Computed values

- Pb3Ca (Pm-3m): r2SCAN Fermi-level density of states normalized to its average on the fuller side 0.47, average electronic DOS on the fuller side of E_F 0.55 per eV per atom
- AlZnSc (Cmcm): r2SCAN Fermi-level density of states normalized to its average on the fuller side 1.20, average electronic DOS on the fuller side of E_F 0.54 per eV per atom